Computed values

We ran SCAN on Ga2Te5 in I4/m, tetragonal (+2.25% shear strain between [001] and [100]) (remark: doubtful) and found that its electron effective mass is 0.20 electron masses.
We ran MACE-MPA-0 (machine-learned potential) on Ir2Ni in Cmcm, orthorhombic and found that its energy relative to the I4/mmm order is -11.41 meV/atom.
We ran SevenNet-0 (machine-learned potential) on ZrW2 in P63/mmc (on the lattice of TiW2) and found that its elastic constant C44 is 40.56 GPa, its Poisson's ratio (Hill average) is 0.423, its longitudinal speed of sound in a polycrystal is 4.863 km/s, its transverse speed of sound in a polycrystal is 1.779 km/s and its elastic Debye temperature is 231.9 K.
We ran SevenNet-l3i5 (machine-learned potential) on ordered Hf1.5Ti1.5Ru2Ir in P4/mmm, tetragonal and found that its bulk modulus is 221 GPa.